Computed values

Crystal; Space group; Case; Theory; Remark; Formation energy [eV]
TiNb₂Ge₂; P4/mbm; V_Ti×, 30 atoms per supercell, pure elements as reference; PBEsol; -; 3.1
Ca₉Bi₃N₂; P-3m1; V_Ca× (13-fold site), 28 atoms per supercell, pure elements as reference; BLYP; doubtful: it includes the strain energy of another functional's geometry; 0.1
Pb3SnSSe3; Pmm2; neutral Se vacancy (site 3 of 3), 32-atom cell, from the pure elements; MACE-MPA-0 (machine-learned potential); -; 2.0
ZrTiAs2Te2; Imm2; neutral Te-on-Ti antisite, 30-atom cell, from the pure elements; MACE-MPA-0 (machine-learned potential); -; 3.4
PbSnSTe; P-1; neutral Te vacancy (next to 2 Pb and 4 Sn), 32-atom cell, from the pure elements; HSE06; doubtful: it includes the strain energy of another functional's geometry; 2.1
Pb₅STe₄; C2/m; V_Pb× (site 2 of 3), 30 atoms per supercell, pure elements as reference; LDA; doubtful: it includes the strain energy of another functional's geometry; 2.2
Pd₃SbO₈; R-3m; Hᵢ×, 24 atoms per supercell, pure elements as reference; MACE-MPA-0 (machine-learned potential); -; -1.0
PdAu₆Cu; P4/mmm; Cuᵢ×, 32 atoms per supercell, pure elements as reference; MACE-MPA-0 (machine-learned potential); -; 2.0
CaLa₂SbN; P4/mmm; La_Ca×, 40 atoms per supercell, pure elements as reference; PET-MAD-S 1.6 (machine-learned potential); -; 0.1
Sr₂Ag₄SnGe₃; P-4m2; Ge_Ag× (site 3 of 3), 30 atoms per supercell, pure elements as reference; PET-OMat-S (machine-learned potential); -; -0.2
PtPd₁₄Cu; Amm2; Pt_Pd× (site 1 of 7), 48 atoms per supercell, pure elements as reference; HSE06; doubtful: it includes the strain energy of another functional's geometry; -0.1
La₂CoAl₈; P4/mmm; Al_La×, 33 atoms per supercell, pure elements as reference; r2SCAN; -; 2.5
EuMg₂Sb₂; P-3m1; Mg_Eu×, 30 atoms per supercell, pure elements as reference; MACE-MPA-0 (machine-learned potential); -; 2.1
Cu₉ZnGa₂; P4/mmm; V_Cu× (site 4 of 4), 48 atoms per supercell, pure elements as reference; r2SCAN; -; 0.9
Si6CGe5; P1; neutral C-on-Ge antisite (site 3 of 3), 36-atom cell, from the pure elements; r2SCAN; -; 1.2
ScNi₆P₄; P-6m2; V_Ni× (4-fold site), 33 atoms per supercell, pure elements as reference; LDA; doubtful: it includes the strain energy of another functional's geometry; 1.3
Ba₆Ni₅O₁₅; R32; V_Ni× (site 2 of 3), 26 atoms per supercell, pure elements as reference; r2SCAN; -; 4.2
VMoMn₄; F-43m; neutral vanadium-on-Mo antisite defect, 24 atoms per supercell, pure elements as reference; WC; doubtful: it includes the strain energy of another functional's geometry; 0.0
CuCoNiO₄; Imma; V_Co×, 28 atoms per supercell, pure elements as reference; r²SCAN+rVV10; doubtful: it includes the strain energy of another functional's geometry; 4.6
NbCoAl; Amm2; V_Co× (site 1 of 3), 36 atoms per supercell, pure elements as reference; HSE06; doubtful: it includes the strain energy of another functional's geometry; 1.8
Hf₂ZrNb₂S₁₀; P3m1; Liᵢ×, 45 atoms per supercell, pure elements as reference; rVV10; -; -1.8
Ca4Al3Si; Pmm2; neutral Al-on-Si antisite, 32-atom cell, from the pure elements; HSE06; doubtful: it includes the strain energy of another functional's geometry; 0.8
CdZn2O3; Cc; neutral Cd vacancy, 36-atom cell, from the pure elements; vdW-DF; doubtful: it includes the strain energy of another functional's geometry; 4.7
Pt₅GaP; P4/mmm; Ptᵢ×, 28 atoms per supercell, pure elements as reference; MS-PBEl; doubtful: it includes the strain energy of another functional's geometry; 2.9